| crystal | space group | system | functional | remark | result |
|---|---|---|---|---|---|
| Ir2ZnAl | P4/mmm | - | SevenNet-0 (machine-learned potential) | - | polycrystalline shear modulus in the Voigt-Reuss-Hill approximation 34.34 GPa; polycrystalline Young's modulus (Hill) 98.30 GPa; elastic stiffness c11 284.6 GPa; elastic stiffness c12 260.9 GPa; elastic stiffness c13 218.5 GPa; elastic stiffness c33 237.4 GPa |
| TaW3 | Immm | (010) surface, 4.5 Å film | r2SCAN | - | E_vac − EF 4.65 eV |
| MgAu2Bi (110) surface | P4/mmm | 12.1 Å film | BEEF-vdW | doubtful: it includes the strain energy of another functional's geometry | surface energy σ 0.57 J m-2 |
| ordered Ba0.5Ca0.5AuAs (11-20) surface | P-3m1 | 8.9 Å film | optB88-vdW | doubtful | E_vac − EF 3.60 eV |
| Y2Ag2Mg2Ga | Cm | - | r2SCAN+D3(BJ)-ATM+SOC | - | computed Eg 0.00 eV |
| K2NaCrF6 | Fm-3m | (110) surface, 8.8 Å film | HISS | - | magnetization M 0.30 μ_B/atom |
| ScPdNiGa | F-43m | - | r2SCAN | - | average DOS within approximately ±0.4 eV of the Fermi level 0.565 states/eV per atom |
| KAgC2 (110) surface | P4/mmm | 9.0 Å film | HSE06 | - | mean nearest-neighbour (NN) spacing 1.895 Å; film thickness (nucleus to nucleus) 6.130 Å; shortest interatomic contact 1.236 Å |